formula & case & functional & remark & relative weight of the specified vibration in the band [%] \\
\hline
Q³ α-cristobalite SiO$_{2}$(101) surface (4.9 SiOH nm⁻²) & band of the rock of CH3 bonded to N (mixed with the antisymmetric N-C stretch of CH3 bonded to N; torsion of OH bonded to Si; the 2nd highest in wavenumber of 3 such; 8 modes per cell) at the reacting site after the step Zr-O-H* + Hf(NMe2)4 → Zr-O-Hf(NMe2)3* + HNMe2 (earlier: ZrCl4 binds at O-H and loses Cl as HCl, then H2O replaces the grafted group's Cl with OH, releasing HCl (three times)), cell covering 1.6 square nanometres & r²SCAN+rVV10 & the product may have lower forms & 76 \\